Calculated properties

r2SCAN + Landauer transport gives C at the asymmetric 35.4° grain boundary (1 -4 1)/(-11 -4 5) (Σ27) in bcc Mo (lowest configuration found in the search, areal density 1.58 solute atoms/nm²) (remark: this method missed its lab check on pure metals' clean boundaries; the solute changed the boundary's structure) an additional specific resistance due to the solute of 0.036 fΩ m², a resistance-area product of 0.980 fΩ m², a 1 − T̄ for electrons incident from the (1 -4 1) grain (T̄ = mean transmission probability) of 54.8 %, a 1 − T̄ for electrons incident from the (-11 -4 5) grain (T̄ = mean transmission probability) of 54.1 % and a Landauer–Büttiker conductance per unit area of 0.5554 ×10¹⁵ S/m².
r2SCAN + Landauer transport predicts that Cu at the Σ7 (21-30)[0001] symmetric tilt grain boundary in hcp Ru (substitutional at Ru site, 3.28 solute atoms/nm²) (remark: this method missed its lab check on pure metals' clean boundaries; the solute changed the boundary's structure; may not be converged) has an additional specific resistance due to the solute of 0.020 fΩ m², a resistance-area product of 0.596 fΩ m², an electron reflection coefficient R (mean) of 46.6 % and a Landauer–Büttiker conductance per unit area of 0.7815 ×10¹⁵ S/m².
PBEsol + Landauer transport gives Al at the Σ5 (310)[001] symmetric tilt grain boundary of Cu (fcc) (substitutional at Cu site, 4.95 solute atoms/nm²) (remark: the same calculation in r2SCAN missed its lab check on pure metals' clean boundaries; may not be converged) an additional specific resistance due to the solute of 0.038 fΩ m², a resistance-area product of 0.189 fΩ m², an electron reflection coefficient R (mean) of 17.8 % and a Landauer–Büttiker conductance per unit area of 0.9430 ×10¹⁵ S/m².
PBEsol + Landauer transport predicts that O solutes at the asymmetric Σ75 52.2° (3 -4 0)/(2 -11 10) interface in fcc Rh (lowest configuration found in the search, areal density 1.85 solute atoms/nm²) (remark: the same calculation in r2SCAN missed its lab check on pure metals' clean boundaries; the solute changed the boundary's structure) has an additional specific resistance due to the solute of 0.049 fΩ m², a resistance-area product of 0.473 fΩ m², a 1 − T̄ for electrons incident from the (3 -4 0) grain (T̄ = mean transmission probability) of 52.5 %, a 1 − T̄ for electrons incident from the (2 -11 10) grain (T̄ = mean transmission probability) of 52.0 % and a Landauer–Büttiker conductance per unit area of 1.105 ×10¹⁵ S/m².